DFT results

amorphous indium zinc oxide with an atomic In:Zn ratio of 1:3, Zn atom (bonded to 4 O at 1.95 to 2.01 Å), defect-free, quenched sample 7 by LAK on r2SCAN geometries (remark: such values missed their lab check; a learned potential made the glass; the sign means little, as η is near 1) → quadrupole coupling C_Q of ⁶⁷Zn -12.3 MHz
amorphous gallium zinc oxide with an atomic Ga:Zn ratio of 1:5, Zn atom (bonded to 4 O at 1.87 to 2.04 Å), defect-free, quenched sample 5 by LAK on r2SCAN geometries (remark: such values missed their lab check; a learned potential made the glass) → quadrupole coupling C_Q of ⁶⁷Zn 27.3 MHz
amorphous In-Ga-Zn-O (In:Ga:Zn = 3:1:1), Zn atom (bonded to 4 O; 2.68 Å from the defect) at interstitial H (charge +1; as a hydroxyl; nearest metals Ga at 2.4 Å, Zn at 2.4 Å, Zn at 2.7 Å, In at 3.0 Å and In at 3.2 Å) by HSE06 on r2SCAN geometries (remark: such values missed their lab check; a learned potential made the glass; the sign means little, as η is near 1) → quadrupole coupling C_Q of ⁶⁷Zn -28.7 MHz
amorphous In-Zn oxide (In:Zn = 2:1), Zn atom (with a share of the trapped electrons; neighbours O at 2.01, 2.04 and 2.09 Å; nearest metal In at 2.84 Å; 1.75 Å from the defect) at an O vacancy holding one H (charge -1; as H on metal; the missing O was bonded to 2 In and 2 Zn; nearest metals Zn at 1.8 Å, In at 1.8 Å, Zn at 2.3 Å, In at 2.3 Å and Zn at 3.3 Å) by HSE06 on r2SCAN geometries (remark: such values missed their lab check; a learned potential made the glass; the structure isn't a minimum in HSE06; it may ionize in a larger cell; metals trap two of the electrons, and in HSE06 such forms are almost never as stable as charge +1) → quadrupole coupling C_Q of ⁶⁷Zn 23.6 MHz, field-gradient asymmetry η 0.65
amorphous In-Ga-Zn-O (In:Ga:Zn = 2:1:3), Zn atom (bonded to 4 O; 3.45 Å from the defect) at an O vacancy (charge +2; the missing O was bonded to 2 In and 2 Zn; nearest metals In at 2.4 Å, In at 2.4 Å, Zn at 2.6 Å, Zn at 3.4 Å and Zn at 3.5 Å) by r2SCAN (remark: such values missed their lab check; a learned potential made the glass) → quadrupole coupling C_Q of ⁶⁷Zn 28.1 MHz, field-gradient asymmetry η 0.83
amorphous gallium zinc oxide with an atomic Ga:Zn ratio of 1:1, Zn atom (bonded to 4 O at 1.94 to 2.14 Å) (the lower in coupling of 2 such), defect-free, quenched sample 4 by LAK on r2SCAN geometries (remark: such values missed their lab check; a learned potential made the glass) → quadrupole coupling C_Q of ⁶⁷Zn 18.3 MHz
amorphous In-Ga-Zn oxide (In:Ga:Zn = 1:3:6), Zn atom (bonded to 4 O; to 5 O without the defect; 2.35 Å from the defect) at an O vacancy holding one H (charge +1; as H on metal; the missing O was bonded to 2 Ga and 2 Zn; nearest metals Zn at 1.8 Å, Ga at 1.9 Å, Ga at 2.4 Å, Zn at 2.4 Å and Ga at 3.5 Å) by LAK on r2SCAN geometries (remark: such values missed their lab check; a learned potential made the glass) → quadrupole coupling C_Q of ⁶⁷Zn -22.1 MHz
amorphous In-Ga-Zn-O (In:Ga:Zn = 2:1:2), Zn atom (bonded to 4 O; 3.82 Å from the defect) at an O vacancy holding two H (charge 0; as two H on metals; the missing O was bonded to 1 In, 1 Ga and 1 Zn; nearest metals Ga at 1.7 Å, Zn at 2.1 Å, In at 2.2 Å, Zn at 3.4 Å and Ga at 3.5 Å) by LAK on r2SCAN geometries (remark: such values missed their lab check; a learned potential made the glass; the sign means little, as η is near 1) → quadrupole coupling C_Q of ⁶⁷Zn -22.1 MHz
amorphous Ga-Zn oxide (Ga:Zn = 1:2), Zn atom (bonded to 4 O; 3.53 Å from the defect) at an O vacancy holding one H (charge -1; as H on metal; the missing O was bonded to 4 Zn; nearest metals Zn at 1.8 Å, Zn at 1.8 Å, Zn at 2.0 Å, Zn at 2.2 Å and Ga at 3.1 Å) by LAK on r2SCAN geometries (remark: such values missed their lab check; a learned potential made the glass; it may ionize in a larger cell; metals trap two of the electrons, and in HSE06 such forms are almost never as stable as charge +1) → quadrupole coupling C_Q of ⁶⁷Zn -19.9 MHz
amorphous In-Ga-Zn-O (In:Ga:Zn = 1:2:1), Zn atom (bonded to 4 O; 2.79 Å from the defect) at an O vacancy (charge 0; the missing O was bonded to 1 In and 2 Ga; nearest metals Ga at 1.6 Å, In at 1.9 Å, Ga at 2.4 Å, Zn at 2.8 Å and In at 3.6 Å) by LAK on r2SCAN geometries (remark: such values missed their lab check; a learned potential made the glass) → quadrupole coupling C_Q of ⁶⁷Zn 14.7 MHz
amorphous In-Ga-Zn-O (In:Ga:Zn = 3:2:1), Zn atom (bonded to 5 O; 3.49 Å from the defect) at an O vacancy (charge 0; the missing O was bonded to 3 In and 1 Zn; nearest metals In at 1.9 Å, Zn at 1.9 Å, In at 2.1 Å, In at 3.2 Å and Zn at 3.5 Å) by HSE06 on r2SCAN geometries (remark: such values missed their lab check; a learned potential made the glass; it may ionize in a larger cell) → quadrupole coupling C_Q of ⁶⁷Zn 15.6 MHz
amorphous indium zinc oxide with an atomic In:Zn ratio of 1:5, Zn atom (bonded to 4 O; 2.64 Å from the defect) at an O vacancy with one H 2.3 Å away (charge -1; as H on metal; the missing O was bonded to 1 In and 4 Zn; the metals nearest to the vacant site are Zn at 1.5 Å, Zn at 1.7 Å, Zn at 2.0 Å, Zn at 2.4 Å and In at 2.4 Å) by HSE06 on r2SCAN geometries (remark: such values missed their lab check; a learned potential made the glass; it may ionize in a larger cell; metals trap two of the electrons, and in HSE06 such forms are almost never as stable as charge +1; the sign means little, as η is near 1) → quadrupole coupling C_Q of ⁶⁷Zn 18.6 MHz